Calculated properties

[PBE] Si2CGe (Cm), (010) surface, 3.4 Å film: mean distance to the nearest neighbour = 1.948 Å, distance between the film's outermost nuclei = 3.385 Å, shortest distance between two atoms = 1.798 Å